{"formula": "NbSe2Cl2", "sg": "P-1", "case": "(001) surface", "xc": "r2SCAN+rVV10", "semi-local DFT electron affinity (EA) [eV]": 4.15, "IE (semilocal DFT) [eV]": 5.26}
{"formula": "SiC: 4H-SiC with 1 N and 1 H added, structure 670eb2", "xc": "Our DFT code (PBEsol)", "E − E_start [eV]": -2.41}
{"formula": "O4 Pa1 Sb1", "sg": "C2/c", "xc": "r²SCAN", "magnetic moment per atom [Bohr magnetons per atom]": 0.00}
{"formula": "Ac1 La1 Mg4", "sg": "F-43m", "xc": "r²SCAN", "E_f [eV per atom]": -0.15}
{"formula": "delafossite CuCoO2", "sg": "R-3m", "xc": "HSE06", "calculated minimum direct band gap [eV]": 3.25}
{"formula": "P2 Si2 Tl1", "sg": "C2/m", "xc": "r2SCAN+rVV10", "magnetic moment per atom [Bohr magnetons per atom]": 0.00}
{"formula": "Sr2BeGe2O7", "sg": "P-421m", "xc": "r²SCAN", "E_f [eV per atom]": -2.61}
{"formula": "Li2TiF6", "sg": "P-31m", "xc": "HSE06", "calculated electronic band gap [eV]": 6.88}
{"formula": "HfO2: the (−111) surface of monoclinic HfO2 with 1 N and 3 H added, and 2 O removed, structure 18f61e", "xc": "Our DFT code (PBEsol)", "E − E_start [eV]": -1.31}
{"formula": "dimagnesium plumbide", "sg": "Fm-3m", "case": "(311)-oriented surface", "xc": "GGA-PBE", "surface energy per unit area [J m-2]": 0.50}
{"formula": "strontium in a 700 nm film of Ga13In23N36 with a doping density of 1×10^17 cm^-3", "xc": "VASP (HSE06 on PBE+U geometries)", "level position in the gap, Et − E_VBM [eV]": 0.7732, "log10 SRH carrier lifetime [s]": -9.57, "open circuit voltage (Voc) [V]": 0.773, "log₁₀ Jd [A/cm²]": -8.30}
{"formula": "Ni1 Pd2 Tl3 Y3", "sg": "P-62m", "xc": "r²SCAN", "E_f [eV per atom]": -0.62}
{"formula": "Ge1 La1 Rh1", "sg": "Pnma", "case": "(101)-oriented surface", "xc": "r²SCAN", "vacuum work function [eV]": 2.40}
{"formula": "P1 Ru4 Si1", "sg": "Pmc21", "xc": "r²SCAN", "magnetic moment per atom [Bohr magnetons per atom]": 0.15}
{"formula": "AlN containing 10^18 Cd atoms/cm³, grown at 1400 °C and anion richness 1 (0 = anion-poor, 1 = anion-rich)", "xc": "VASP (PBEsol with hybrid band edges)", "acceptor ionisation energy [eV]": 1.58}
{"formula": "Ti on nitride planes Al·Al·Al·Al·Al·Al·Al·Al·Al·Al on GaN at −2.2% strain, In in channel plane 2", "xc": "Our DFT code (LDA)", "remark": "planes in order from the GaN", "sheet density [10¹²/cm²]": 40.8, "mean height of the potential barrier [eV]": 1.54, "minimum rumpling of a nitride plane [Å]": 0.57, "2DEG depth z_2DEG [Å]": 3.41, "energy spacing of the quantised sub-bands [eV]": 1.13}